Simulation summary

Calculations on a-ITZO (In:Zn:Sn = 67:28:5) with r2SCAN+rVV10 (remark: a learned potential made the glass) yield a mass density of 6.581 g/cc, an E-modulus of 102 GPa, an average number of nearest neighbors per cation of 5.22, an average bond length of 2.115 Å and an E_form of -1.72 eV atom⁻¹.